DFT results

As measured, Rb2CO3 (P21/c) has a density of 3.5 g/cm³. With r2SCAN+rVV10, we obtain for Rb2CO3 (dirubidium carbonate) (space group P21/c, #14) a density of 3.71 g/cm³, an energy above competing phases of -292 meV/atom and a cohesive energy of 4.92 eV/atom.